With LAK on r2SCAN geometries, we obtain for an O atom (bonded to 1 In and 2 Ga; 3.29 Å from the defect) at an O vacancy holding one H (charge +1; as H on metal; the missing O was bonded to 1 In and 2 Ga; nearest metals Ga at 1.7 Å, Ga at 1.8 Å, In at 2.6 Å, Ga at 3.3 Å and In at 3.7 Å) in amorphous InGaO_x (In/Ga = 1/5) (remark: such values missed their lab check; a learned potential made the glass) an electric quadrupole coupling constant C_Q of the O-17 nucleus of 5.69 MHz.
With LDA on r2SCAN+rVV10 geometries, we obtain for the short-circuited Ru(0001)/Pca2_1-HfO2(111)/Ru(0001) heterostructure (6 cation planes thick, hcp Ru strained to fit the film, abrupt single-domain model, polarization counted from cubic fluorite, with 1/2 H added for each outermost cation at its top interface, polarized away from the top interface) (remark: not checked against measurements) an Ez in the film (+z along the out-of-plane polarization) of 0.6 MV/cm.
With r²SCAN, we obtain for Cr migration by the interstitial mechanism in zinc-blende InP (space group F-43m) (path: the lowest for long-range travel, charge +1) (remark: this method missed its lab check) a migration volume ΔVm = ∂Em/∂P of -0.5 Å^3, a biaxial strain sensitivity of the activation energy for migration, (001) plane, tension positive, signed minimum over orientations of 1 meV/%, a strain derivative of the migration barrier for biaxial strain in the (001) plane (tensile positive), maximum over orientations of 5 meV/%, a min. dE_m/dε over orientations (uniaxial stress ∥ [110], tensile ε > 0) of -4 meV/% and a maximum strain derivative of the migration barrier over orientations, uniaxial stress along [110] (tensile strain positive) of 8 meV/%.
Calculations on the gas-phase protolysis Ru(CH3)Cp(CO)2 + N2H4 → Ru(NH2NH)(CH3)(CO)2 + CpH with ωB97M-V//ωB97X-D3(BJ) (remark: this method missed its lab check on activation energies; the saddle lies below the separated products) yield a singlet TS enthalpy relative to isolated reactants (T = 298 K) of 106.7 kJ mol⁻¹.
With RPBE, we obtain for Zn transport along the Σ7 symmetric tilt grain boundary of fcc Rh (boundary plane (321), tilt axis [-111]) (remark: the same calculation in r2SCAN missed its lab check) a migration energy of the substitutional zinc–rhodium vacancy complex along [-111] of 0.93 eV, a migration energy of the substitutional zinc–rhodium vacancy complex along [1-45] of 0.93 eV and an Em^[-111] (Zn interstitial/interstitialcy) of 1.37 eV.
With harmonic transition-state theory on r2SCAN+rVV10//rev-vdW-DF2, we obtain for the reaction WOCl4* → WOCl3* + Cl* on Si-terminated tetragonal WSi2(112) precovered with 6.4 Cl per nm² (1.24 nm² cell) (remark: the same calculation in rev-vdW-DF2 missed its lab check on clean surfaces' barriers; the surface itself rearranges; the layer has a lower arrangement that the search missed; may include a further rebuilding of the surface; only an estimate, as no saddle converged; may be too fast, as any rise to the separated fragments isn't counted) a log10 of the forward rate coefficient in s⁻¹ at 200 °C of 5.9, a log10 of the forward rate coefficient in s⁻¹ at 300 °C of 7.1 and a log10 of the forward rate coefficient in s⁻¹ at 400 °C of 8.0.
With DD-r2SCAN, we obtain for Ag on Zn's site in wurtzite ZnO (space group P63mc) (in its lowest form at each charge) (remark: not checked against measurements) a donor level (0/+1) above Ev of 0.65 eV, a pressure coefficient of the energy separation from the VBM up to the (+1/0) level of -7 meV/GPa and a ∂(E_CBM − ε(+1/0))/∂P of 22 meV/GPa.
With HSE06 on r2SCAN geometries, we obtain for a Zn atom (bonded to 4 O; 3.36 Å from the defect) at an O vacancy holding two H (charge 0; as two H on metals; the missing O was bonded to 2 In and 2 Zn; nearest metals Zn at 1.8 Å, In at 2.2 Å, In at 2.4 Å, Zn at 2.6 Å and Ga at 3.3 Å) in amorphous oxide with a metal composition of In:Ga:Zn = 1:1:2 (remark: such values missed their lab check; a learned potential made the glass) a ⁶⁷Zn quadrupolar coupling constant C_Q of -12.2 MHz.
With TASK, we obtain for a vacant oxygen site near the boundary between (11-20)-oriented ZnO and its amorphous Al2O3 overlayer (z = 1.7 Å into a-Al2O3 (z = 0 at interface 1), bonding neighbors: 3 Al) (remark: one site in one model; a nearby site is lower; a lower state of another sort isn't counted; a lower structure may be missing; the same calculation in HSE06 missed its lab check) a spacing of the (q/q−1) and (q+1/q) charge transition levels, U_eff = ε(q/q−1) − ε(q+1/q), at q = +1 of -1.34 eV.
With PBEsol on r2SCAN geometries, we obtain for Li dissolved in Ti (space group P63/mmc, No. 194) (remark: the same calculation in r2SCAN missed its lab check; this route is in doubt) an activation energy for interstitial diffusion at equilibrium, referenced to the most stable site of 2.02 eV.
With rev-vdW-DF2//r2SCAN+rVV10, we obtain for the reaction OH* + HCOOH → O2CH* + H2O (surface group's replacement) on hydroxyl-terminated hexagonal La2O3(0001) with a surface OH density of 10.0 nm⁻² (1.20 nm² slab cell) (remark: not checked against measurements) an overall reaction energy at the best site found, separated reactants to separated products of -0.87 eV.
Calculations on a K–Al defect pair (K(i)–Al(Si)) in α-quartz SiO2 (charge +1, spin 1/2, about C1 symmetry, nucleus: Si with 4 O at 1.59 to 1.67 Å, 1.67 Å from the atom with the most spin) with r2SCAN on HSE06 geometries (remark: HSE06, which gave the structure, may spread the hole too far) yield a Voronoi spin population of the atom of -0.007 electrons.
Calculations on the second transition state in the aqueous cleavage of the Si-N bond of Si(CH3)(OH)2-NHSiH3 (a cluster model of SiCN) by HF with HCl (3 further explicit waters, etchant at 1 mol/L, its parts already together, associative path; at this point: Si-N breaks) with B3LYP-D4/C-PCM yield a Si-N bond distance (bond to the leaving group) of 2.494 Å and an absolute value of the imaginary frequency of 106 cm-1.
With LAK on r2SCAN geometries, we obtain for an O atom (bonded to 4 In; 3.90 Å from the defect) at interstitial H (charge -1; as a hydroxyl; nearest metals In at 2.7 Å, In at 2.7 Å, In at 2.9 Å, In at 3.3 Å and In at 3.3 Å) in amorphous In-Zn oxide (In:Zn = 5:1) (remark: such values missed their lab check; a learned potential made the glass; metals trap two of the electrons, and in HSE06 such forms are almost never as stable as charge +1; includes a lasting rearrangement of the glass) an electric quadrupole coupling constant C_Q of the O-17 nucleus of 1.86 MHz.
With HSE, we obtain for a W–Mg defect pair (WHf–MgHf) in monoclinic HfO2 (charge -1, spin 1/2, about C1 symmetry, nucleus: W with 7 O at 1.86 to 2.22 Å, part of the defect and with the most spin) (remark: transition-metal guests' couplings missed their lab check; much of the isotropic part may be the PAW potential's error; the PAW potential made test molecules' isotropic parts too large; the orbital term is left out, and may be large; the isotropic part lacks core polarization; in a test radical the isotropic part was over 25% off the all-electron value) a principal ¹⁸³W hyperfine coupling constant (smallest in magnitude) of -111 MHz, a ¹⁸³W hyperfine tensor principal value of intermediate magnitude of -167 MHz and an A(¹⁸³W) principal value (largest in magnitude) of -238 MHz.
Calculations on HCOOH* → HCO* + OH* on CO-precovered Ru(0001) (5.9 CO/nm²) (simulation cell of 1.02 nm² in the surface plane) with optB88-vdW//rev-vdW-DF2 (remark: the same calculation in rev-vdW-DF2 missed its lab check on clean surfaces' barriers; an adsorbed state may be short-lived) yield a transition-state energy relative to the separately adsorbed products of 0.78 eV.
With PBEsol on r2SCAN geometries, we obtain for In on Ni's site in Ni2Si (space group Pnma) (the lowest of the inequivalent sites) (remark: not checked against measurements) a solution energy of In relative to bulk In and bulk Ni of 3.04 eV.
Calculations on interstitial-type H defect near the boundary of non-crystalline HfO2 on non-crystalline Al2O3 (depth of 1.0 Å in amorphous Al2O3 from interface 1, 1 O neighbor(s) in charge state +1, 1 Al and 1 Hf neighbor(s) in charge state -1) with TASK (remark: one site in one model; the same calculation in HSE06 missed its lab check) yield a thermodynamic charge-state transition energy (+1/-1) measured from the valence band top of amorphous HfO2 of 3.08 eV.
With PBEsol + Landauer transport, we obtain for W substituting for Cu at the Σ5 (310)[001] symmetric tilt grain boundary in θ-CuAl2 (solute coverage of 2.2 nm⁻²) (remark: the same calculation in r2SCAN missed its lab check on pure metals' clean boundaries; may include another fault beside the boundary; the solute changed the boundary's structure; may not be converged) a solute-induced increase in specific grain boundary resistance of 0.689 fΩ m², a specific resistance of 1.14 fΩ m², a mean electron reflectance of 52.1 % and an area-normalised Landauer conductance, G/A of 0.4581 ×10¹⁵ S/m².
With r²SCAN, we obtain for an O atom (bonded to 3 In and 1 Ga; 2.65 Å from the defect) at an O vacancy (charge 0; the missing O was bonded to 3 In and 1 Ga; nearest metals In at 1.7 Å, Ga at 1.8 Å, In at 2.2 Å, In at 2.6 Å and Ga at 3.0 Å) in amorphous InGaO_x (In/Ga = 1/1) (remark: not checked against measurements; a learned potential made the glass; with the core hole its sign may differ) a ΔEB(O 1s, initial state) with respect to the pristine-film O average of 0.33 eV and a defect-induced initial-state shift in the O 1s binding energy of the same atom of 0.24 eV.
With r2SCAN+rVV10, we obtain for 2L WSSe (SWSe–SeWS, AbA BcB stacking) (biaxial strain of -4%, stacking sequence read from the bottom up, capital letters denote anions) (remark: not checked against measurements) a vdW gap d_vdW (atomic plane to atomic plane) of 3.384 Å, an electrostatic potential of the top vacuum region relative to the bottom one of -21.6 mV, a rigid-layer shear (C) mode frequency of 13.3 cm-1, a LB mode frequency (rigid-layer approximation) of 25.8 cm-1, a splitting between the two highest valence bands at K of 29 meV and a V_top − V_bottom (mean electrostatic potential at each layer's atoms) of -19.6 mV.
Calculations on a free-standing 0.58 nm diameter [111] nanowire of ScAl (space group Pm-3m) (8 atoms per repeat, as Al4Sc4) with r²SCAN (remark: partly reconstructed from the ideal cut; magnetic here, unlike the bulk, perhaps spuriously) yield a maximum magnetic moment per atomic site of 0.61 μ_B, a lowest signed atom-resolved magnetic moment (positive along the largest moment) of -0.01 μ_B and a Σμ_i over all atoms in the 8-atom cell of 1.88 μ_B.
Calculations on an unsupported 1.12-nm-thick nanosheet with (10-10) faces, made of MoP (space group P-6m2, No. 187) (8 atomic layers thick, inequivalent surfaces, P-terminated top covered by an ordered oxygen overlayer at 9.7 atoms nm⁻²) with r²SCAN (remark: not checked against measurements) yield a [E(slab + n O) − E(slab) − (n/2) E(O2)]/n without ZPE of -2.06 eV.
With binary-encounter-Bethe (BEB) theory on G0W0 levels//ωB97X-D3(BJ), we obtain for gaseous HN3 (name: hydrazoic acid) (remark: not checked against measurements) an incident electron energy at maximum ionization cross section of 88 eV.
Calculations on niobium in place of an tungsten atom in amorphous W39Si23N38 (mean of the per-site values) with PBEsol on r2SCAN geometries (remark: not checked against measurements; a learned potential made the glass; sites were chosen for an easy hop of the host's atom) yield an E_bind to an adjacent W vacancy (> 0 for attraction) of -0.17 eV, an energy barrier for hopping into an adjacent W vacancy of 1.35 eV and an activation energy offset from tungsten self-diffusion by vacancy hopping (migration energy difference minus vacancy binding energy) of 0.04 eV.
With r2SCAN+rVV10, we obtain for a short-circuited TiN(111)/AlN(0001)/TiN(111) capacitor with a wurtzite film and Ti-terminated electrodes (8 cation planes thick, rock-salt TiN strained to fit the film, abrupt single-domain model, with 2/3 N added for each outermost cation at its top interface, polarized away from the top interface) (remark: not checked against measurements) an avg. out-of-plane polar cation–anion offset (bulk) of 0.59 Å.
Calculations on La at the Si position (LaSi) in NiSi (space group Pnma, No. 62) (chemical potentials bounded by the elemental phases or spontaneous vacancy formation, competing compounds not considered) with RPBE on r2SCAN geometries (remark: not checked against measurements; may not be converged with the cell's size) yield a dissolution energy of La from bulk La (Ni-rich) of 1.38 eV and a dissolution energy of La from bulk La (Si-rich) of 2.31 eV.
Calculations on an ordered monolayer of the phosphonic acid C11H26NO3P (R-PO(OH)2 → RPO3H* + H*, R = 11-aminoundecyl, H* on a surface anion) on bare rutile SnO2(110) with optB88-vdW on rev-vdW-DF2 geometries (remark: this kind of calculation missed its lab check; sensitive to the slab's thickness; at one density or more, not every molecule is bonded to the surface; at one density or more, a proton has passed between the heads, so the equation gives their average form; at one density or more, protons moved, so the layer isn't quite the equation's product) yield an optimal packing density among 2.33, 3.11 and 4.66 (lowest energy per molecule) of 2.33 molecules/nm².
With RPBE//r2SCAN+rVV10, we obtain for the removal of one surface atom as NbF5(g) on F-covered Nb(110) at a coverage of 26.1 F atoms/nm², starting from the clean surface (lateral cell area of 0.92 nm²) (remark: not checked against measurements; a rebuilt layer, which a real surface needn't reach; an upper bound) a removal energy at the easiest site found, with any ligands taken from the surface of 0.03 eV.
With r²SCAN, we obtain for an O atom (bonded to 2 In and 2 Zn; 2.84 Å from the defect) at an O vacancy holding one H (charge -1; as H on metal; the missing O was bonded to 1 Ga and 3 Zn; nearest metals Ga at 1.8 Å, Zn at 1.9 Å, Zn at 2.5 Å, Zn at 2.9 Å and Zn at 3.3 Å) in amorphous oxide with a metal composition of In:Ga:Zn = 2:1:3 (remark: not checked against measurements; a learned potential made the glass; it may ionize in a larger cell; metals trap two of the electrons, and in HSE06 such forms are almost never as stable as charge +1; without the cell's charged background, about 0.2 eV higher per unit of positive charge; with the core hole its sign may differ) a ΔEB(O 1s, initial state) with respect to the pristine-film O average of -0.25 eV and a defect-induced initial-state shift in the O 1s binding energy of the same atom of 0.00 eV.
With RPBE on r2SCAN geometries, we obtain for palladium in place of an niobium atom in amorphous NbN (mean of the per-site values) (remark: not checked against measurements; a learned potential made the glass; only 1 site gave a value; sites were chosen for an easy hop of the host's atom) an activation energy offset from niobium self-diffusion by vacancy hopping (migration energy difference minus vacancy binding energy) of 0.22 eV.
With DD-PBE0 on HSE06 geometries, we obtain for Au at the Ga position (AuGa) in 3C-GaP (charge +1, spin 3/2, about Td symmetry, nucleus: Ga with 4 P at 2.36 Å, 7.7 Å from the atom with the most spin, mean of 12 alike) (remark: the ground state is unsure) a Voronoi spin population of the atom of 0.005 electrons.